Task: estimate the rev-vdW-DF2//r2SCAN+rVV10 result for the reaction [C4H12NSi]* + Ru(chd)(CO)3 → [C4H12NSi]Ru(chd)(CO)2* + CO (Ru(chd)(CO)3 = tricarbonyl(1,3-cyclohexadiene)ruthenium) at a full inhibitor layer of bis(dimethylamino)dimethylsilane (bound by SiMe2(NMe2)2 + H* → SiC4H12N* + C2H7N; 0.7 per nm²) on methylated amorphous SiO2 (a model of SiOCH), with 2.8 Si-CH3 and 1.4 OH per nm² (1.45 nm² cell) (remark: not checked against measurements; one patch of a glass that a learned potential made; the slab may have a lower form).
Answer: reaction energy (from the separated reactants to the adsorbed products) 0.71 eV and reaction energy (from the separated reactants to the separated products) 0.82 eV

Q: What does optB88-vdW//rev-vdW-DF2 give for the formation of cyclo[CCHCHCHCH]* and H* from a chemisorbed Cp ligand on Co(0001) (remark: not checked against measurements)?
A: The reaction energy (each species adsorbed separately) is 0.66 eV.

Task: estimate the RPBE//rev-vdW-DF2 result for the reaction AlH(Cp)* → AlH* + (Cp)* on Al-terminated γ-TiAl(110) (remark: this method puts whole depositions too far uphill).
Answer: reaction energy (each species adsorbed separately) 0.27 eV

Task: estimate the r2SCAN+rVV10//rev-vdW-DF2 result for CCCCHO(a) → CCCCO(a) + H(a) on the Mo(110) facet (remark: not checked against measurements).
Answer: reaction energy (each species adsorbed separately) 0.36 eV

Task: estimate the optB88-vdW//rev-vdW-DF2 result for Ti(NH<sub>3</sub>)Cl<sub>3</sub>(ad) → Ti(HCl)(NH<sub>2</sub>)Cl<sub>2</sub>(ad) on TiN(100) (N/Ti-terminated) (remark: this method puts whole depositions too far uphill).
Answer: reaction energy (each species adsorbed separately) 1.32 eV

Q: What does r2SCAN+rVV10 give for the etch step *HfCl2 + HCl(g) → *HfCl2-Cl + H (on 1 O) (HCl splitting its H-Cl bond; once the site has reacted with 2 HCl) on clean monoclinic HfO<sub>2</sub>(001) surface (cell area 1.06 nm²) (remark: not checked against measurements; the surface is metastable, as it has a lower form)?
A: The reaction energy (from the separated reactants to the product) is -1.06 eV.

Q: What does rev-vdW-DF2//r2SCAN+rVV10 give for the reaction O-H* + Hf(NO3)4 → O-Hf(NO3)3* + HNO3 on amorphous TiO<sub>2</sub> with 4.1×10¹⁴ OH/cm² (supercell area of 1.46 nm²) (remark: not checked against measurements; one patch of a glass that a learned potential made)?
A: The reaction energy (from the separated reactants to the adsorbed products) is -0.81 eV, the reaction energy (from the separated reactants to the separated products) is -0.09 eV and the desorption energy of the gaseous product is 0.72 eV.

Task: estimate the RPBE//rev-vdW-DF2 result for the reaction MoH2Cp2* → MoH2(Cp)* + (Cp)* on Si-terminated hexagonal MoSi2(10-11) (remark: this method puts whole depositions too far uphill).
Answer: reaction energy (each species adsorbed separately) -1.36 eV